Simulation summary

Ba₃FeNb₂O₉ [P3̄m1] by r²SCAN → average DOS within approximately ±0.4 eV of the Fermi level 0.131 states/eV per atom, electron spin polarization in an energy window around E_F -98.00 %, stiffness matrix element C11 195.4 GPa, stiffness matrix element C12 125.1 GPa, stiffness matrix element C13 116.9 GPa, stiffness matrix element C33 271.5 GPa